Computed values

rhombohedral Pu₃Rb₄SbTe₈ (space group R3̄m) was studied in r2SCAN+rVV10, where its onset of opposite-spin states below the top of the valence band equals 0.47 eV and its opposite-spin CBM relative to the overall CBM equals 0.60 eV.
Within r2SCAN+U, rhombohedral PuTl₂NaI₆ (space group R3) is found to have an onset of opposite-spin states below the top of the valence band of 0.20 eV and an opposite-spin CBM relative to the overall CBM of 1.74 eV.
Within r2SCAN+rVV10, GdPuBr6 (space group C2) is found to have an onset of opposite-spin states below the top of the valence band of 1.58 eV and an opposite-spin CBM relative to the overall CBM of 1.44 eV.
triclinic C₁₀H₈Cl₂CuN₂ (space group P1̄) was studied in r2SCAN+rVV10, where its onset of opposite-spin states below the top of the valence band equals 0.26 eV and its opposite-spin CBM relative to the overall CBM equals 0.51 eV.
Within r2SCAN+U, trigonal VBaTlF₆ (space group P3m1) is found to have an onset of opposite-spin states below the top of the valence band of 1.63 eV and an opposite-spin CBM relative to the overall CBM of 1.18 eV.
triclinic GdKFr₂F₆ (space group P1̄) was studied in r²SCAN, where its onset of opposite-spin states below the top of the valence band equals 0.91 eV and its opposite-spin CBM relative to the overall CBM equals 0.06 eV.
cobaltoblödite (Na₂Co(SO₄)₂·4H₂O) was studied in r2SCAN+U, where its onset of opposite-spin states below the top of the valence band equals 0.24 eV and its opposite-spin CBM relative to the overall CBM equals 1.26 eV.
hexagonal Ti₃MnO₈ (space group P6₃mc) was studied in r2SCAN+U, where its onset of opposite-spin states below the top of the valence band equals 0.14 eV and its opposite-spin CBM relative to the overall CBM equals 0.41 eV.
Within r²SCAN, hexagonal PuSrN₂ (space group P6₃/mmc) is found to have an onset of opposite-spin states below the top of the valence band of 1.03 eV and an opposite-spin CBM relative to the overall CBM of 0.49 eV.
trigonal CrPdLaO₆ (space group P3̄1c) was studied in r²SCAN, where its onset of opposite-spin states below the top of the valence band equals 0.46 eV and its opposite-spin CBM relative to the overall CBM equals 1.04 eV.
monoclinic Pu₃RbF₁₀ (space group C2/m) was studied in r2SCAN+U, where its onset of opposite-spin states below the top of the valence band equals 4.47 eV and its opposite-spin CBM relative to the overall CBM equals 1.24 eV.
monoclinic MnCa₅Cl₁₂ (space group C2/m) was studied in r2SCAN+U+rVV10, where its onset of opposite-spin states below the top of the valence band equals 0.59 eV and its opposite-spin CBM relative to the overall CBM equals 0.25 eV.